Si dangling bond (Si₂Ge back-bonds) near the interface of SiO<sub>2</sub> with Si<sub>0.5</sub>Ge<sub>0.5</sub>(001) strained to the Si lattice, 0.8 Å into the Si0.5Ge0.5 from interface 2, total charge 0, reaction: Si-H + H2O → Si-OH + H2; HSE06 + transition-state theory with a kT/h prefactor (remark: one path at one site in one model; not checked against measurements); log10 of the zero-point-corrected forward rate per second (at 125 °C) -1.1; log10 of the zero-point-corrected forward rate per second (at 400 °C) 4.8; log10 of the zero-point-corrected reverse rate per second (at 125 °C) -4.2; log10 of the zero-point-corrected reverse rate per second (at 400 °C) 3.0
bare zinc-blende ZnS(110), N atom (bonded to 2 C and Si, and to Zn of the surface) of intact adsorbed SiMe3(NMe2), coverage 0.82 per nm²; r2SCAN+rVV10; bond length N-C 1.48 Å; bond length N-Si 1.82 Å; bond length N-Zn (to the surface) 2.14 Å; height above the adsorbate-free surface's top heavy atom 2.0 Å
the second intermediate in the aqueous cleavage of the Si-Si bond of SiHF-Si on an edge of a ten-atom cage cut from silicon and capped with H, as on a (100) face (a cluster model of silicon) by F⁻ with NH4⁺, 3 further explicit waters, etchant at 1 mol/L, its parts already together, associative path; at this point: with the bond broken and a new group on the center; ωB97M-V/SMD//B3LYP-D4; intrinsic atomic orbital charge on the central Si 1.33 e; intrinsic atomic orbital charge on the leaving Si -0.38 e
Hf segregant at the coincidence interface between Mo(110) and β-Si<sub>3</sub>N<sub>4</sub>(0001), one solute atom per 1.05 nm², matched at 15:2 surface cells, rotated by 19.5°, Si3N4 strained by 3.6% and 1.5%; RPBE (remark: not checked against measurements; an idealized interface, with no sites tried inside the Si3N4); segregation energy from a substitutional site in bulk Mo (negative if bound) (most stable site) -1.19 eV